{"formula": "Na9Sr3Ni3MoF24", "sg": "P1", "xc": "DFT (r2SCAN)", "remark": "the magnetic order is undecided", "magnetic moment [μB/atom]": 0.23}
{"formula": "cobalt gallium aluminum oxide CoGaAl2O6", "sg": "R3", "xc": "r2SCAN+U", "magnetic moment [μB/atom]": 0.00}
{"formula": "Y-Fe-Ni compound YFeNi", "sg": "P4/nmm", "xc": "DFT-PBE", "magnetic moment [μB/atom]": 0.80}
{"formula": "TiVNiZn", "sg": "F-43m", "xc": "DFT (r2SCAN)", "magnetic moment [μB/atom]": 0.75}
{"formula": "Nb-Ni-Pt compound NbNiPt", "sg": "Imm2", "xc": "DFT (r2SCAN)", "magnetic moment [μB/atom]": 0.00}
{"formula": "Sm-Au-In compound SmAuIn", "sg": "P-62m", "xc": "DFT (r2SCAN)", "remark": "4f moments left out", "magnetic moment [μB/atom]": 0.00}
{"formula": "RuReO4", "sg": "Pc", "xc": "DFT (r2SCAN)", "magnetic moment [μB/atom]": 0.00}
{"formula": "MnOs", "sg": "Pmma", "xc": "DFT (r2SCAN)", "magnetic moment [μB/atom]": 0.00}
{"formula": "Tb-Mg compound TbMg6", "sg": "R-3m", "xc": "DFT-PBE", "remark": "4f moments left out", "magnetic moment [μB/atom]": 0.00}
{"formula": "Mn-Rh-Al compound Mn3Rh4Al", "sg": "P4/mmm", "xc": "DFT (r2SCAN)", "magnetic moment [μB/atom]": 0.00}
{"formula": "Cr3Co3SiAs2", "sg": "P-62m", "xc": "DFT-PBE", "magnetic moment [μB/atom]": 0.34}
{"formula": "KFeCl4", "sg": "I-4", "xc": "r2SCAN+U", "remark": "the magnetic order is undecided", "magnetic moment [μB/atom]": 0.83}
{"formula": "nickel aluminum silicide Ni2Al2Si3", "sg": "I4/mmm", "xc": "DFT (r2SCAN)", "magnetic moment [μB/atom]": 0.00}
{"formula": "full-Heusler ScPt2Sn", "xc": "DFT (r2SCAN)", "magnetic moment [μB/atom]": 0.00}
{"formula": "actinium gallium oxide Ac3GaO6", "sg": "P21/c", "xc": "hybrid DFT (HSE06)", "magnetic moment [μB/atom]": 0.00}
{"formula": "nickel manganese sulfide NiMn2S3", "sg": "P63/mcm", "xc": "DFT (r2SCAN)", "magnetic moment [μB/atom]": 0.00}
{"formula": "copper cadmium hafnium telluride Cu2CdHfTe4", "sg": "Pma2", "xc": "HSEsol", "magnetic moment [μB/atom]": 0.00}
{"formula": "LuSbO4", "sg": "C2/c", "xc": "r2SCAN+rVV10", "magnetic moment [μB/atom]": 0.00}
{"formula": "Ca2Pd2Ga", "sg": "C2/c", "xc": "r2SCAN+rVV10", "magnetic moment [μB/atom]": 0.00}
{"formula": "Hf-Zr-Ir compound HfZr5Ir3", "sg": "Fmmm", "xc": "DFT (r2SCAN)", "magnetic moment [μB/atom]": 0.00}
{"formula": "KAlSi2S6", "sg": "P1", "xc": "r2SCAN+rVV10", "magnetic moment [μB/atom]": 0.00}
{"formula": "sodium vanadium fluoride NaV2F6", "sg": "P312", "xc": "r2SCAN+U", "magnetic moment [μB/atom]": 0.56}
{"formula": "Cd2AsCl", "sg": "P-4m2", "xc": "r2SCAN+rVV10", "magnetic moment [μB/atom]": 0.00}
{"formula": "CaMgSi (calcium magnesium silicide)", "sg": "Pnma", "xc": "LAK", "magnetic moment [μB/atom]": 0.00}
{"formula": "tungsten nickel boride WNiB2", "sg": "Pnma", "xc": "DFT-PBE", "magnetic moment [μB/atom]": 0.00}
{"formula": "AcTeF", "sg": "P-6m2", "xc": "r2SCAN+rVV10", "magnetic moment [μB/atom]": 0.00}
{"formula": "Li2NiRhB", "sg": "Cm", "xc": "DFT (r2SCAN)", "magnetic moment [μB/atom]": 0.00}
{"formula": "Na4AgBr5", "sg": "R-3m", "xc": "r2SCAN+rVV10", "magnetic moment [μB/atom]": 0.00}
{"formula": "bismuth nickel cobalt oxide Bi4NiCoO8", "sg": "P-4", "xc": "r2SCAN+U", "magnetic moment [μB/atom]": 0.00}
{"formula": "SrMnBr4", "sg": "P2/m", "xc": "r2SCAN+U+rVV10", "magnetic moment [μB/atom]": 0.00}
{"formula": "samarium manganese iron oxide Sm2MnFeO6", "sg": "P21/c", "xc": "r2SCAN+U", "remark": "4f moments left out", "magnetic moment [μB/atom]": 0.00}
{"formula": "Mg-Ni-Cu compound MgNi4Cu", "sg": "F-43m", "xc": "DFT-PBEsol", "magnetic moment [μB/atom]": 0.00}